Computed values

Q: What does PBE0-D3(BJ)/SMD//B3LYP-D4 with 12 explicit outer waters give for [Mo(H2O)6]³⁺(aq) + C4H4O6²⁻(aq) ⇌ [Mo(C4H4O6)(H2O)3]⁺(aq) + 3 H2O (ligand, in any protonation state: L-tartrate) (remark: the same calculation in ωB97M-V/SMD missed its lab check; the method's mean absolute error on like measurements is 3.3 log units)?
A: The log10 of the complex formation constant at 25 °C is 11.1.

Task: estimate the r²SCAN-D4/SMD//B3LYP-D4 with 12 explicit outer waters result for the displacement of 2 H2O from [VO(H2O)5]²⁺(aq) by C5H7O2⁻(aq) to form [VO(C5H7O2)(H2O)3]⁺(aq) (ligand, in any protonation state: acetylacetonate) (remark: the same calculation in ωB97M-V/SMD missed its lab check; the method's mean absolute error on like measurements is 2.9 log units; a structure keeps a stray imaginary mode).
Answer: log10 of the complex formation constant at 25 °C 14.6

Q: What does PBE0-D3(BJ)/SMD//B3LYP-D4 with no outer waters give for the aqueous equilibrium [Fe(H2O)6]²⁺ + C10H12N2O8⁴⁻ ⇌ [Fe(C10H12N2O8)]²⁻ + 6 H2O (ligand, in any protonation state: ethylenediaminetetraacetate) (remark: the same calculation in ωB97M-V/SMD missed its lab check; the method's mean absolute error on like measurements is 10.0 log units)?
A: The log10 of the complex formation constant at 25 °C is 44.8.

Q: What does ωB97M-V/C-PCM//B3LYP-D4 with no outer waters give for the aqueous equilibrium [Ce(H2O)8]³⁺ + C3H6NO2⁻ ⇌ [Ce(C3H6NO2)(H2O)7]²⁺ + H2O (ligand, in any protonation state: L-alaninate) (remark: the same calculation in ωB97M-V/SMD missed its lab check)?
A: The log10 of the complex formation constant at 25 °C is 19.5.

Task: estimate the PBE0-D3(BJ)/SMD//B3LYP-D4 with no outer waters result for the aqueous equilibrium [Cr(C2O4)(H2O)4]⁺ + C2O4²⁻ ⇌ [Cr(C2O4)2(H2O)2]⁻ + 2 H2O (ligand, in any protonation state: oxalate) (remark: the same calculation in ωB97M-V/SMD missed its lab check; the method's mean absolute error on like measurements is 10.0 log units; a structure keeps a stray imaginary mode).
Answer: log10 of the complex formation constant at 25 °C 20.6

Task: estimate the PBE0-D3(BJ)/SMD//B3LYP-D4 with 12 explicit outer waters result for the aqueous equilibrium [In(H3SiO4)(H2O)5]²⁺ + H3SiO4⁻ ⇌ [In(H3SiO4)2(H2O)5]⁺ (ligand, in any protonation state: silicate) (remark: the same calculation in ωB97M-V/SMD missed its lab check; the method's mean absolute error on like measurements is 3.3 log units).
Answer: log10 of the complex formation constant at 25 °C 2.5

Task: estimate the ωB97M-V/SMD//B3LYP-D4 with 12 explicit outer waters plus a DLPNO-CCSD(T) correction found without them result for the conversion of [Au(CH2N5)(H2O)] to [Au(CH2N5)2]⁻ in water by uptake of one CH2N5⁻ anion and loss of H2O (ligand, in any protonation state: 5-aminotetrazolate) (remark: the same calculation in ωB97M-V/SMD missed its lab check; the method's mean absolute error on like measurements is 2.3 log units).
Answer: log10 of the complex formation constant at 25 °C 8.8

Task: estimate the ωB97M-V/SMD//B3LYP-D4 with no outer waters result for the aqueous equilibrium [Ce(H2O)8]³⁺ + C3H6NO2⁻ ⇌ [Ce(C3H6NO2)(H2O)6]²⁺ + 2 H2O (ligand, in any protonation state: β-alaninate) (remark: this method missed its lab check; the method's mean absolute error on like measurements is 9.3 log units).
Answer: log10 of the complex formation constant at 25 °C 9.6 and standard Gibbs energy of reaction (ΔrG°) at 25 °C -54.7 kJ/mol

Task: estimate the PBE0-D3(BJ)/SMD//B3LYP-D4 with no outer waters result for [Y(H3SiO4)(H2O)7]²⁺ + H3SiO4⁻ = [Y(H3SiO4)2(H2O)6]⁺ + H2O (aqueous) (ligand, in any protonation state: silicate) (remark: the same calculation in ωB97M-V/SMD missed its lab check; the method's mean absolute error on like measurements is 10.0 log units).
Answer: log10 of the complex formation constant at 25 °C 10.2

Q: What does r²SCAN-D4/SMD//B3LYP-D4 with no outer waters give for [Fe(C3H4N2)2(H2O)4]^3+ + C3H4N2 <=> [Fe(C3H4N2)3(H2O)3]^3+ + H2O (aqueous) (ligand, in any protonation state: imidazole) (remark: the same calculation in ωB97M-V/SMD missed its lab check; the method's mean absolute error on like measurements is 10.1 log units)?
A: The log10 of the complex formation constant at 25 °C is 5.0.

Q: What does ωB97M-V/SMD//B3LYP-D4 with no outer waters give for the aqueous equilibrium [NiI(H2O)5]⁺ + I⁻ ⇌ [NiI2(H2O)4] + H2O (remark: this method missed its lab check; the method's mean absolute error on like measurements is 9.3 log units)?
A: The log10 of the complex formation constant at 25 °C is 1.3 and the standard Gibbs energy of reaction (ΔrG°) at 25 °C is -7.3 kJ/mol.

Task: estimate the r²SCAN-D4/SMD//B3LYP-D4 with 12 explicit outer waters result for the aqueous equilibrium [Ga(C6H4O2)2(H2O)]⁻ + C6H4O2²⁻ ⇌ [Ga(C6H4O2)3]³⁻ + H2O (ligand, in any protonation state: catecholate) (remark: the same calculation in ωB97M-V/SMD missed its lab check; the method's mean absolute error on like measurements is 2.9 log units).
Answer: log10 of the complex formation constant at 25 °C 11.0